{"compound": "I–Au pair (neutral atoms, isolated)", "system": "lowest electronic state found, relative to the separated-atom limit", "method": "scalar-relativistic CCSD(T)", "remark": "not checked against measurements", "interaction energy at a separation of 1 Å [eV]": 353.0, "interaction energy at a separation of 1.1 Å [eV]": 224.1, "interaction energy at a separation of 1.2 Å [eV]": 142.6, "interaction energy at a separation of 1.3 Å [eV]": 90.90, "interaction energy at a separation of 1.4 Å [eV]": 57.89, "interaction energy at a separation of 1.5 Å [eV]": 36.56}
{"compound": "Br–Ba pair (neutral atoms, isolated)", "system": "lowest electronic state found, relative to the separated-atom limit", "method": "scalar-relativistic Hartree-Fock", "remark": "not checked against measurements", "interaction energy at a separation of 2.2 Å [eV]": 0.554, "interaction energy at a separation of 2.4 Å [eV]": -1.910}
{"compound": "an isolated pair of neutral Zn and Hf atoms", "system": "lowest electronic state found, relative to the separate atoms", "method": "scalar-relativistic ωB97M-V", "remark": "not checked against measurements; lacks spin-orbit coupling, which matters here", "interaction energy at a separation of 1 Å [eV]": 157.1, "interaction energy at a separation of 1.1 Å [eV]": 99.43, "interaction energy at a separation of 1.2 Å [eV]": 63.88, "interaction energy at a separation of 1.3 Å [eV]": 41.70, "interaction energy at a separation of 1.4 Å [eV]": 27.78, "interaction energy at a separation of 1.5 Å [eV]": 18.89}
{"compound": "Ga–Tl pair (neutral atoms, isolated)", "system": "lowest electronic state found, relative to the separated-atom limit", "method": "scalar-relativistic MP2", "remark": "not checked against measurements", "interaction energy at a separation of 0.8 Å [eV]": 539.7, "interaction energy at a separation of 0.9 Å [eV]": 336.1, "interaction energy at a separation of 1 Å [eV]": 212.0}